Simulation summary

With DFT (r2SCAN), we obtain for Pd6TiCa [P4/mmm, tetragonal] a net magnetization of 0.0 μB per atom.
Calculations on trirutile MgSb2O6 with hybrid DFT (HSE06) yield a net magnetization of 0.0 μB per atom.
Calculations on CuIn5Se4S4 [P-42m] with hybrid DFT (HSE06) yield a net magnetization of 0.0 μB per atom.
With DFT (r2SCAN), we obtain for BiNd3O6 [Ia-3, cubic] (remark: 4f moments left out) a net magnetization of 0.0 μB per atom.
Calculations on ZnK2Se2 [Ibam, orthorhombic] with r2SCAN+rVV10 yield a net magnetization of 0.0 μB per atom.
With hybrid DFT (HSE06), we obtain for Ca10InNb5O24 [P1] a net magnetization of 0.0 μB per atom.
Calculations on Zr3O [R-3c, rhombohedral] with DFT (r2SCAN) yield a net magnetization of 0.0 μB per atom.
Calculations on Zn3Au9Sr [C2/m, monoclinic] with DFT (r2SCAN) yield a net magnetization of 0.0 μB per atom.